Computed values

formula & method & closest C(ads)–Ta(surf) contact [Å] & maximum C-H bond length within the adsorbate [Å] & C-C bond length of the adsorbed species [Å] \\
\hline
adsorbed C₂H₂ on ε-TaN(101̄1) (N termination) & rev-vdW-DF2 & 2.14 & 1.10 & 1.42 \\